Calculated properties

[r2SCAN+rVV10] W₃MoSe₈ (#187): theoretical density = 8.57 g/cm³, E_hull (compound itself excluded from the hull) = 1 meV atom⁻¹, E_coh = 5.05 eV/atom
[HSE06] Mn₁₆PtCr₇O₃₂ (#2): theoretical density = 5.27 g/cm³, E_hull (compound itself excluded from the hull) = 36 meV atom⁻¹